First-principles data

## orthorhombic Ga$_{4}$RhCoSc$_{2}$ [Amm2]
r²SCAN results
states at the Fermi level: 0.56 per eV per atom

## MgMn2Au9 [P4/mmm]
r²SCAN results
states at the Fermi level: 0.35 per eV per atom

## orthorhombic Mn5UP3 [Pnma]
r²SCAN results
states at the Fermi level: 0.49 per eV per atom

## cubic ZnRuFeMo [F$\bar{4}$3m]
r²SCAN results
states at the Fermi level: 0.72 per eV per atom

## orthorhombic La$_{7}$C$_{2}$Bi$_{3}$ [Cmmm]
r²SCAN+rVV10 results
states at the Fermi level: 0.60 per eV per atom

## orthorhombic InPt$_{3}$Sb$_{2}$ [Cmcm]
r²SCAN results
states at the Fermi level: 0.37 per eV per atom

## orthorhombic Ir$_{2}$MgGe [Cmcm]
r²SCAN results
states at the Fermi level: 0.67 per eV per atom

## Ta4Ni4Ir5 [I4/m]
r²SCAN results
states at the Fermi level: 0.48 per eV per atom